| compound | case | functional | remark | energy change on desorption of the etch product [eV] |
|---|---|---|---|---|
| β-ZrF$_{4}$(100) with one added ZrF$_{4}$ unit | reaction ZrI* + 3 F* → ZrF3I(g) at the added Zr atom (originally bonded to 6 F), cell area 1.54 nm² | HSE06-D3(BJ)//r2SCAN+rVV10 | not checked against measurements | 1.74 |
| LaF$_{3}$ (0001) | reaction La(OH)2* + F* → La vacancy + LaF(OH)2(g) at a top La atom (originally bonded to 9 F), cell area 1.33 nm² | RPBE//r2SCAN+rVV10 | not checked against measurements | 3.17 |
| LaCl$_{3}$ (10-10) | reaction La(OH)* + 2 Cl* → La vacancy + LaCl2(OH)(g) at a top La atom (originally bonded to 8 Cl), cell area 1.96 nm² | HSE06-D3(BJ)//r2SCAN+rVV10 | not checked against measurements | 5.18 |
| CuCl (110) | reaction Cu(PMe3)* + Cl* → Cu vacancy + CuCl(PMe3)(g) at a top Cu atom (originally bonded to 3 Cl), cell area 1.60 nm² | rev-vdW-DF2//r2SCAN+rVV10 | not checked against measurements; the whole slab distorted, so it may not be the real surface | 1.65 |
| amorphous SiO2 with 1.4 free OH per nm² | reaction Si(acac)4* + 4 H* (on O) → Si vacancy holding 4 H + Si(acac)4(g) at a top Si atom (originally bonded to 4 O), 1.45 nm² cell | RPBE//r2SCAN+rVV10 | not checked against measurements; a state may be metastable; another Si also takes a fifth neighbour, which the equation doesn't show; one patch of a glass that a learned potential made; the site is in a strained three-membered ring; the surface is metastable, as it has a lower form | 0.23 |
| InF$_{3}$ (01-12) | reaction In(OiPr)* + 2 F* → In vacancy + InF2(OiPr)(g) at a top In atom (originally bonded to 6 F), cell area 1.17 nm² | ωB97M-V//r2SCAN+rVV10 | not checked against measurements | 5.18 |
| SnF$_{4}$ (001) | reaction SnH4* → Sn vacancy + SnH4(g) at a top Sn atom (originally bonded to 6 F), cell area 1.65 nm² | rev-vdW-DF2//r2SCAN+rVV10 | not checked against measurements; a state may be metastable | 2.32 |
| AgCl (100) | reaction Ag(C2H5)* → Ag vacancy + Ag(C2H5)(g) at a top Ag atom (originally bonded to 4 Cl), cell area 1.81 nm² | HSE06-D3(BJ)//r2SCAN+rVV10 | not checked against measurements; a state may be metastable; the whole slab distorted, so it may not be the real surface | 2.43 |
| non-crystalline GaF$_{3}$ | reaction Ga(Me2amd)* + 2 F* → Ga vacancy + GaF2(Me2amd)(g) (Me2amd = N,N'-dimethylacetamidinate) at a top Ga atom (originally bonded to 5 F), cell area 1.39 nm² | rev-vdW-DF2//r2SCAN+rVV10 | not checked against measurements; one site of one small amorphous model | 2.59 |
| FeCl$_{2}$ (10-14) | reaction Fe(py)2* + 2 Cl* → Fe vacancy + FeCl2(py)2(g) (py = pyridine) at a top Fe atom (originally bonded to 5 Cl), cell area 1.50 nm² | RPBE//r2SCAN+rVV10 | not checked against measurements; includes a rearrangement of the surface; its electronic state is in doubt; the vacancy's form may be peculiar to r2SCAN+rVV10 | -0.87 |
| six-coordinate site of α-AlF$_{3}$(01-12) | reaction AlI3* → Al vacancy + AlI3(g) at a top Al atom (originally bonded to 6 F), cell area 1.92 nm² | r2SCAN+rVV10 | not checked against measurements; a state may be metastable | 2.85 |
| clean MgO(100) slab | reaction MgCl2(NMe3)2* + 2 H* (on O) → Mg vacancy holding 2 H + MgCl2(NMe3)2(g) at a top Mg atom (originally bonded to 5 O), cell area 1.41 nm² | rev-vdW-DF2//r2SCAN+rVV10 | not checked against measurements; a state may be metastable | 1.57 |